DFT results

At the DFT-LDA level, the (110) surface of CaAuInGa in Cmc21 (12.5 Å film) shows a density of states within about 0.2 eV of the Fermi energy of 0.396 states/eV per atom. According to DFT (PBEsol), Ga2Y3Zn in #164 has a bulk modulus B0 of 72 GPa. According to HSE06 hybrid DFT, BeHgS4Zn2(11-20) in #160 (5.6 Å film) has an ionization potential of 6.67 eV. According to HSE06+D3(BJ), S8SnTaTi2 in #12 has a density of states within about 0.4 eV of the Fermi energy of 0.272 states/eV per atom. According to HSE06 hybrid DFT, a Ta_Nb^0 center (site 1 of 5) in C4Nb5TaV2 in #6 (24-atom cell) has a density of states within about 0.4 eV of the Fermi energy of 0.289 states/eV per atom. At the DFT (PBEsol) level, a (11-20)-oriented film of CrLiSe2 (about 7 Å thick ({110} on the underlying cubic axes)) shows a workfunction of 4.59 eV. According to r2SCAN meta-GGA, the (110) surface of Ta2Pt in I4/mmm (9.9 Å film) has a theoretical electronic band gap of 0.00 eV. At the rev-vdW-DF2 level, Nb2W5C7 in P-6m2 shows a density of states within about 0.4 eV of the Fermi energy of 0.353 states/eV per atom. At the PBEsol+D3(BJ) level, BeLiN(001) in #14 (4.7 Å film) (remark: doubtful: it includes the strain energy of another functional's geometry) shows a γ_surf of 3.06 J m⁻². At the SG4 level, HfRh12Sc2Zr in #139 (remark: doubtful: it includes the strain energy of another functional's geometry) shows an enthalpy of mixing ΔH_mix from the P4/mmm end members ScZrRh6 and ScHfRh6 of -0.241 meV atom⁻¹. At the EAM (force field) level, CoNi9Pt2 in #164 shows a polycrystalline transverse sound velocity of 2.481 km/s and an elastic Debye temperature θD of 370.1 K. According to DFT (PBEsol), an Au_In^0 center in Au4InSrZn in #119 (28-atom cell, from the pure elements) has a defect formation energy of 0.23 eV. According to AM05, a Ga_Ni center (4-fold site) in Mo3Ni2O8 in #186 (1 in 4) has a theoretical HOMO-LUMO gap of 0.000 eV. At the r²SCAN+SOC level, a Ti_Al^0 center in AlMo5PtTi in #25 (32-atom cell, from the pure elements) (remark: doubtful: it includes the strain energy of another functional's geometry) shows a defect formation energy of 0.48 eV. At the DFT (PBEsol) level, a V_Se^0 center (next to 2 Ag and 2 Sn) in Ag2Se3Sn in #8 (36-atom cell, from the pure elements) shows a defect formation energy of 1.57 eV. According to HSE06 hybrid DFT, Ge2Ru3Ta(101) in #123 (11.4 Å film) (remark: doubtful: it includes the strain energy of another functional's geometry) has a γ_surf of 1.94 J m⁻². According to r2SCAN meta-GGA, a V_Co^0 center (site 2 of 2) in Co4Fe6NiPd in #10 (24-atom cell) has a density of states within about 0.4 eV of the Fermi energy of 0.668 states/eV per atom, a near-EF spin polarization of -61.04 %, a net spin magnetisation per cell of 50.82 Bohr magnetons and a largest on-site spin moment of 3.148 Bohr magnetons. According to HSE06 hybrid DFT, WIrRh in P21/m has a density of states within about 0.2 eV of the Fermi energy of 0.477 states/eV per atom. At the MACE-MPA-0 (machine-learned potential) level, a Ge_Si^0 center in AgGeSi2Sr2 in #69 (24-atom cell, from the pure elements) shows a defect formation energy of -0.12 eV. According to SevenNet-l3i5 (machine-learned potential), a neutral Zn vacancy in SrZn2F6 in P-31m (27-atom cell, from the pure elements) has a defect formation energy of 7.99 eV. At the DD-RSH-CAM+SOC level, Cd3Hg2Zn3S8 in P3m1 shows a theoretical largest energy gap near the Fermi level of 1.990 eV and a theoretical HOMO-LUMO gap of 1.990 eV. At the DFT (PBEsol) level, Re substituting for Al in AgAlO2 in P63/mmc (1 in 8) (remark: doubtful: the moment doesn't fit the electron count, so bands are partly filled on this k-mesh) shows a net spin magnetisation per cell of 2.28 Bohr magnetons and a largest on-site spin moment of 1.357 Bohr magnetons. At the GAM level, a (010) film of Ba4Ag2N (about 12 Å thick (on the ordered crystal's own axes), with Pb for the outermost Ba) shows a workfunction of 2.91 eV. According to WC, a Se_Te center in AuCo2Te4 in #141 (1 in 16) has a density of states within about 0.4 eV of the Fermi energy of 0.498 states/eV per atom.